According to r²SCAN+rVV10, intermetallic Eu₅Bi₃ (#193) has a R(450 nm) of 39 %, a R(550 nm) of 39 %, a R(633 nm) of 36 % and a R(650 nm) of 36 %.
According to r2SCAN meta-GGA, intermetallic Rh₂PdSn₄ (#12) has an elastic modulus c46 of 5.4 GPa.
At the r2SCAN meta-GGA level, Rb2Zn5As4 (Cmcm) shows an elastic modulus c11 of 113 GPa, an elastic modulus c12 of 26.8 GPa, an elastic modulus c13 of 27.2 GPa, an elastic modulus c22 of 84.7 GPa, an elastic modulus c23 of 19.0 GPa and an elastic modulus c33 of 117 GPa.
At the HSE06 hybrid DFT level, CaCoSi₂O₆ (#15) shows a computed VBM–CBM gap of 4.75 eV.
According to r2SCAN meta-GGA, palladium indium arsenide (Pd₈In₂As) (#71) has a distance between the nearest palladium and arsenic atoms of 2.39 angstrom, a distance between the nearest palladium and indium atoms of 2.74 angstrom and a shortest Pd–Pd distance of 2.78 angstrom.
At the r2SCAN meta-GGA level, intermetallic PrAuIn (#189) shows an E_form of -0.84 eV per atom.
According to r2SCAN meta-GGA, Ni₄GeSi₃ (#6) has an elastic modulus c46 of 1.1 GPa.
According to r²SCAN+rVV10, SrAuSbTe₃ (#11) has an average volume of strontium atoms by Bader partitioning of 20.3 Å3, an average volume of gold atoms by Bader partitioning of 23.6 Å3, an average volume of antimony atoms by Bader partitioning of 24.3 Å3 and an average volume of tellurium atoms by Bader partitioning of 39.5 Å3.
According to r²SCAN+U, barium manganese tantalum oxide (Ba₃Mn₂TaO₉) (#12) has a distance between the nearest manganese and oxygen atoms of 1.94 angstrom, a distance between the nearest tantalum and oxygen atoms of 1.97 angstrom and a distance between the nearest barium and oxygen atoms of 2.75 angstrom.
According to r2SCAN meta-GGA, yttrium rhodium oxide (Y₆RhO₁₂) (#148) has a modulus of rigidity (G) of 67.7 GPa, an E of 177 GPa, a Poisson's coefficient ν of 0.31, a mass density of 5.39 g cm⁻³, a bulk modulus under hydrostatic loading of 153 GPa and an A^U of 0.16.
According to r2SCAN meta-GGA, Sr₄N₂ClF (#166) has a hole effective mass in the ab plane of 6.9 m0.
According to r²SCAN+rVV10, indium aluminum fluoride (InAlF₄) (#12) has an E_form of -3.16 eV per atom.
According to r2SCAN meta-GGA, CaRu₂GeN (#63) has an elastic modulus c44 of 61.5 GPa, an elastic modulus c55 of 73.2 GPa and an elastic modulus c66 of 65.8 GPa.
According to r2SCAN meta-GGA, La5Ga2Sb (I4/mcm) has a number of 5d electrons per lanthanum atom in filled states of 2.1, an E_F-referenced center of mass of the occupied La 5d partial DOS of -1.49 eV, a number of 4f electrons per lanthanum atom in filled states of 0.1, an E_F-referenced center of mass of the occupied La 4f partial DOS of -1.04 eV, a number of 4s electrons per gallium atom in filled states of 1.2 and an E_F-referenced center of mass of the occupied Ga 4s partial DOS of -5.77 eV.
At the r2SCAN meta-GGA level, hafnium tantalum nitride (Hf₃TaN) (#31) shows an E_form of -0.75 eV per atom.
According to r2SCAN meta-GGA, yttrium molybdenum nitride (YMoN₃) (#40) has a splitting of the top two valence bands of 0.48 eV.
At the r2SCAN meta-GGA level, nickel rhodium zinc germanide (NiRhZnGe) (#119) shows a cell volume per atom of 12.8 Å3/atom.
At the r2SCAN meta-GGA level, the 193Ir Mössbauer spectrum of NaBaIrH6 (F-43m) shows an isomer shift (IS) at the Ir site relative to Ir metal of 0.40 mm/s and a ΔE_Q(Ir) of 0.00 mm/s.
At the r2SCAN meta-GGA level, BaZnOS (#156) shows an electric field gradient (EFG) V_zz at barium nuclei of 9.57 ×10²¹ V/m², a barium electric field gradient (EFG) asymmetry parameter of 0.00, a modulus of the barium nuclear quadrupole coupling e²Qq/h of 54.6 MHz, a position of the highest-frequency peak in the barium NQR spectrum of 27.3 MHz, an electric field gradient (EFG) V_zz at zinc nuclei of -6.81 ×10²¹ V/m² and a zinc electric field gradient (EFG) asymmetry parameter of 0.00.
At the r2SCAN meta-GGA level, CsCl-type LaCd shows a distance between the nearest lanthanum and cadmium atoms of 3.40 angstrom.
According to r²SCAN+U, Sr₁₀Cu₅WMo₄O₃₀ (#12) has a number of 3d electrons per copper atom in filled states of 9.1, a Cu 3d-band center vs. VBM (occupied states) of -3.37 eV, a number of 5d electrons per tungsten atom in filled states of 3.0, a W 5d-band center vs. VBM (occupied states) of -4.52 eV, a number of 4d electrons per molybdenum atom in filled states of 3.3 and a Mo 4d-band center vs. VBM (occupied states) of -4.53 eV.
At the r2SCAN meta-GGA level, intermetallic Mg₆CuIn₃ (#11) shows a plasma frequency ω_p of 4.73 eV, a Fermi velocity v_F (rms) of 7.20 ×10⁵ m/s, an electrical resistivity times electron MFP of 17.1 ×10⁻¹⁶ Ω m², a minimum plasma frequency of 4.35 eV, an ω_p,max of 5.14 eV and a ρλ product along the best axis of 14.7 ×10⁻¹⁶ Ω m².
At the r²SCAN+U+rVV10 level, NaV3Br8 (R-3m) shows a mean Bader effective charge Q_B of Na of 0.85 e, a mean Bader effective charge Q_B of V of 1.45 e and a mean Bader effective charge Q_B of Br of -0.65 e.
According to r2SCAN meta-GGA, strontium nickel arsenide (Sr₃Ni₂As₄) (#12) has a ρ × λ (worst axis) of 75.1 ×10⁻¹⁶ Ω m².